Simulation summary

* Rh(CH2CHCH2)2 adsorbed on Rh(111) precovered with 3.8 I per nm², 1.57 nm² cell: optB88-vdW//rev-vdW-DF2 (remark: the same calculation in rev-vdW-DF2 missed its lab check on clean surfaces; the clean surface was searched harder than the layer; the clean surface's cell may differ in width) change in adsorbate binding energy from the clean surface (positive = weakened, negative = strengthened) 0.58 eV